Simulation summary

r²SCAN+rVV10 predicts that an isolated Co adatom on Ru(0001) (remark: this method missed its lab check on metal adatoms) has an E_b of the adatom relative to the free atom (negative = bound) of -4.026 eV.

r²SCAN+rVV10 gives a single Ru adatom on the Cu(111) surface alloy with 25 at.% Ta in the outermost layer (remark: this method missed its lab check on metal adatoms; the adatom is metastable, as it's lower once it enters or rearranges the surface; the added element's arrangement is assumed) an E_b of the adatom relative to the free atom (negative = bound) of -5.315 eV.

r²SCAN+rVV10 gives a single Cu adatom on the Mo(110) surface alloy with 25 at.% Al in the outermost layer (remark: this method missed its lab check on metal adatoms; the added element's arrangement is assumed) an E_b of the adatom relative to the free atom (negative = bound) of -3.654 eV.